Computed values

When a small hole polaron in ordered CdTe0.75Se0.25 in Pmm2, orthorhombic is calculated with r2SCAN+rVV10 (remark: no self-trapped carrier was found), the self-trapping energy is 0.00 eV. We ran HSE on a random alloy of Ge0.933Mg0.067Te in R3m and found that its Ec(k ≈ (0.37, 0, 0.44)) − E_VBM is 1.14 eV and its energy gap to the conduction band edge at the zone-boundary point k = (0, 0, 1.5) is 1.20 eV. We ran HSE on the (10-13) surface plane of Ge1 In1 Te3 in P-31m, trigonal (Te-terminated, with Te, a half-occupied layer of Ge, Te, In, Te and Te beneath, from the bulk band edges) and found that its EA is 4.55 eV. We ran r2SCAN with HSE06 band edges on Sr_{Ag} in β-AgVO3 in Cm, monoclinic (2a site at (0.3, 0, 0.91)) (remark: further charges may be stable) and found that its E(+/0) - E_VBM is 2.45 eV and its E_CBM - E(+/0) is 0.40 eV. We ran r²SCAN on the (10-10) surface plane of ordered Mg0.2Zn0.8S in P3m1, trigonal (Zn5S5-terminated, with Mg2Zn3S5 beneath, from the bulk band edges) and found that its ionisation energy is 6.50 eV. When V_{Ba}^{0} in Ba4 Bi1 In1 O8 in Cmmm, orthorhombic (Ba-rich chemical potentials, position 4j, (x, y, z) = (0, 0.15, 0.5)) is calculated with r²SCAN, the ΔM_net is 0.0 μB. We ran r²SCAN on the (001) surface plane of PtSn4-type IrSn4 (terminated by 2 Sn, with Ir beneath) and found that its surface formation energy is 0.96 J m⁻². We ran HSE on the (210) surface plane of Ba2 N15 Rb1 in P2/c, monoclinic (terminated by 3 N, with 2 N, 3 N and RbBa2N3 beneath, from the bulk band edges) and found that its ionisation energy is 6.48 eV. When the (0001) surface of MnPtF6 in R-3 (ending in half a plane of Mn over 3 F, from the bulk band edges) is calculated with HSE, the EA is 5.97 eV. We ran r²SCAN on the B_{Si}–N_{Si} complex in diamond cubic Si and found that its ΔE relative to the closest pair (lowest found, q = 0, d = 3.85 Å) is 0.11 eV, its ΔE relative to the closest pair (lowest found, q = 0, d = 4.52 Å) is 0.28 eV and its ΔE relative to the closest pair (lowest found, q = 0, d = 5.45 Å) is 0.37 eV. We ran r²SCAN on the (010) surface of SrMg11Ag in C2/m (ending in half a plane of Mg over 2 Mg and 2 Mg) and found that its electron work function is 3.77 eV. When the (10-10) surface plane of Fe1 Lu6 Sb2 in P-62m, hexagonal (Lu-terminated, with Sb beneath) is calculated with r²SCAN, the outward displacement of the outermost Lu atoms relative to the slab centre is -0.20 Å.